Calculated properties

crystal	space group	case	theory	net spin moment [Bohr magnetons per atom]
CdI2-type vanadium(II) iodide	-	-	r2SCAN+D3(BJ)+SOC	1.00
orthorhombic Sr₂MnO₃	Immm	-	PBEsol+SOC	0.57
HfFe5	F-43m	-	LDA	1.45
Cr2InGaO8	Imm2	on the lattice of Mo2InGaO8	rVV10	0.17